Computed values

| Formula | Symmetry | Method | Result |
|---|---|---|---|
| BCuN₄Si₂ | I4̄2m, tetragonal | HSE06 | calculated least direct gap 3.99 eV |
| AlCs₂CuP₂ | P4₂/m, tetragonal | HSE06 | calculated least direct gap 2.16 eV; density 3.91 g/cm³ |